Q: What does r2SCAN+U give for K$_{4}$CoP$_{2}$O$_{8}$ (C2/m, no. 12)?
A: The μ_0M_s is 0.16 T.